Simulation summary

The Te$_{Mg}$ defect in spinel Mg$_2$GeO$_4$ (1/16 substitution) was studied in PBEsol, where its substitution energy equals 8.38 eV. Within HSE06, the Ni$_{Cr}$ defect in WMoCrC$_3$ (space group #174) (1/6 substitution) is found to have a substitution energy of 2.27 eV. The Ag$_{Pt}$ defect (site 2 of 3) in SrPt$_3$ (space group #12) (1/27 substitution) was studied in r2SCAN, where its lattice constant a equals 9.497 Å, its lattice constant b equals 5.484 Å, its lattice constant c equals 9.457 Å, its mean distance from the doped site to its 6 nearest neighbours equals 2.773 Å and its change in volume per atom equals 0.357 %. Within r2SCAN, a two-dimensional crystal of Mo$_5$S$_3$Se$_7$ (space group #8) (1-layer-thick film) (remark: doubtful) is found to have an ionization potential of 5.76 eV. The Si$_{Al}$ defect (next to 8 Ag and 4 Al) in Ag$_5$Al$_3$ (space group #115) (1/12 substitution) was studied in LAK (remark: doubtful: it includes the strain energy of another functional's geometry), where its substitution energy equals 1.01 eV. Within TM, a (10$\bar{1}$1)-oriented In$_3$Se$_2$ surface (space group #166) (3.5 Å slab) (remark: doubtful: it includes the strain energy of another functional's geometry) is found to have a surface energy of 0.57 J/m². a (100)-oriented InGaWO$_6$ surface (space group #113) (4.7 Å slab) was studied in HSE06, where its ionization potential equals 8.65 eV. Within PBEsol, the In$_{Ag}^{0}$ defect (site 3 of 6) in Ag$_{15}$InSn$_4$ (space group #123) (40-site supercell) is found to have a density of states within about 0.4 eV of the Fermi level of 0.312 states/eV per atom. Within r2SCAN+D3(BJ)-ATM, the Te$_{Se}$ defect (5-fold site) in SrLuCuSe$_3$ (space group #63) (1/18 substitution) is found to have a substitution energy of 0.90 eV. The As$_{S}$ defect in V$_2$CS$_2$ (space group #166) (1/14 substitution) was studied in r2SCAN+rVV10, where its substitution energy equals 1.34 eV. Within LDA, the V$_{La}^{0}$ defect (next to 1 La, 12 Ni and 3 Y) in La$_3$YNi$_8$ (space group #8) (36-atom host supercell, chemical potentials taken from the elemental phases) (remark: doubtful: it includes the strain energy of another functional's geometry) is found to have a formation energy of 0.19 eV. The (10-10) facet of hexagonal Cd3SSeTe (space group No. 186) (3.8 Å thick film) was studied in r2SCAN, where its electron affinity equals 3.60 eV.